{"formula": "diamond cubic Si", "sg": "Fd-3m, #227", "case": "substitutional Cl (Cl_Si), in its lowest form at each charge", "xc": "HSE", "relaxation volume of the defect with charge +2, electron chemical potential at the VBM [Å³]": 11.0, "V_rel (q = +2, EF = CBM) [Å³]": 5.3, "lowest (most negative or least positive) strain derivative of the formation energy among defect orientations, (001) biaxial tension, charge state +2, Fermi level at the valence band maximum [meV/%]": -97, "upper bound over defect orientations of the formation energy change per unit tensile biaxial strain in the (001) plane, charge +2, Fermi level at VBM [meV/%]": -59, "strain derivative of the defect formation energy for uniaxial stress along [110] (tensile strain positive), charge state +2, EF at the VBM, minimum over defect orientations [meV/%]": -46, "upper limit over orientations of the formation energy vs. tensile strain slope, uniaxial stress along [110], charge +2, Fermi energy at the valence band edge [meV/%]": -9}